Crystal, Space group, Theory, Remark, Orientationally averaged effective hole mass (harmonic average) [m₀]
BaSrBi₄O₈, Cm, rev-vdW-DF2, doubtful, 2.386